Computed values

crystal  space group  theory  remark  result
Na4HgPu3S8  R-3m  r²SCAN  -  saturation magnetic polarisation Js 0.44 T; spin polarization P at the Fermi energy 100 %
BaCu3As2  C2/m, No. 12  r²SCAN  -  plasma frequency ωp 2.98 eV; root-mean-square Fermi velocity 4.49 ×10⁵ m/s; resistivity–mean free path product (ρλ) 26.1 ×10⁻¹⁶ Ω m²; lowest Drude plasma frequency 1.96 eV; maximum plasma energy ħω_p 4.12 eV; best-axis ρλ 14.3 ×10⁻¹⁶ Ω m²
YRuIn  P21/m, No. 11  r²SCAN  -  resistivity × MFP, worst axis 29.1 ×10⁻¹⁶ Ω m²
Au2InGa2  P63/mmc, No. 194  r²SCAN  -  hyperbolic window width 0.00 eV; interband ε2 averaged over 800–2500 nm 37
Zr4AuAs  P4/mcc, No. 124  r²SCAN  -  Bader partial charge averaged over Zr sites 0.84 e; Bader partial charge averaged over Au sites -1.78 e; Bader partial charge averaged over As sites -1.56 e
YAg4Al2  I4/mmm, No. 139  r²SCAN  -  Bader partial charge averaged over Y sites 1.73 e; Bader partial charge averaged over Ag sites -0.83 e; Bader partial charge averaged over Al sites 0.79 e
Sr3Cu2Ge4  C2/m, No. 12  r²SCAN  -  average volume of strontium atoms by Bader partitioning 19.9 Å^3; average volume of copper atoms by Bader partitioning 20.7 Å^3; average volume of germanium atoms by Bader partitioning 28.2 Å^3
Li2Cu2PoO6  C2/m  HSE  -  largest sphere-integrated Cu moment magnitude 0.72 μB; largest sphere-integrated O moment magnitude 0.12 μB
HgGa4As4S  R3m  r2SCAN with spin–orbit coupling  -  r2SCAN+SOC band gap 0.59 eV
Ca4P2Te  I-42d, No. 122  r2SCAN+rVV10  -  ΔE(VB1–VB2) 0.00 eV
Ni3Zn2In  P4/mmm, No. 123  r²SCAN  -  n(Ni 3d) per atom summed over filled states 9.0; centroid of the occupied Ni 3d PDOS (EF = 0) -1.76 eV; n(Zn 3d) per atom summed over filled states 10; centroid of the occupied Zn 3d PDOS (EF = 0) -7.39 eV; n(In 5s) per atom summed over filled states 1.1; centroid of the occupied In 5s PDOS (EF = 0) -6.89 eV
BaAu2Te2  Pnma, No. 62  r2SCAN+rVV10  -  Au–Te nearest-neighbor distance 2.69 Å; Ba–Au nearest-neighbor distance 3.50 Å
strontium metaborate (SrB2O4)  P21/c, No. 14  r²SCAN  -  calculated rate of change of the minimum vertical gap with the natural logarithm of volume -9.78 eV; hydrostatic bulk modulus 112 GPa
Zr3RhO  Cmcm  r²SCAN  metallic, and in good metals electrons carry most of the heat  bulk-to-shear modulus ratio 2.20; longitudinal sound velocity vL 5.87 km s⁻¹; shear wave velocity 3.12 km s⁻¹; Debye velocity 3.49 km s⁻¹; T_Debye 406 K; κ_min 1.0 W/(m·K)
Ti2ZnGa  P4/mmm  r²SCAN  -  ΔHf -0.39 eV/atom
C3H7NO2  P212121, No. 19  r2SCAN+rVV10  -  H–N nearest-neighbor distance 1.04 Å; C–H nearest-neighbor distance 1.09 Å; C–O nearest-neighbor distance 1.24 Å